Rb3BiF6 [R3], neutral Rb vacancy (site 3 of 3), 30-atom cell by r2SCAN+rVV10 -> net magnetic moment of the simulation cell (spin only) 1 Bohr magnetons, maximum local spin moment 0.182 Bohr magnetons